Computed values

- InGaZnO4 in a low-density amorphous state at 5.53 g/cm³, H atom (neighbours In at 1.88 Å (which has 4 O), In at 1.92 Å (4 O); nearest O at 2.74 and 2.82 Å) at an O vacancy holding one H (charge +1; as H on metal; the missing O was bonded to 2 In and 1 Ga; nearest metals In at 2.0 Å, In at 2.2 Å, Ga at 2.9 Å, Ga at 3.1 Å and Zn at 3.2 Å): r2SCAN (remark: such values missed their lab check, which had only other elements; a learned potential made the glass) ²H QCC (C_Q) 0.048 MHz, quadrupole asymmetry parameter η 0.43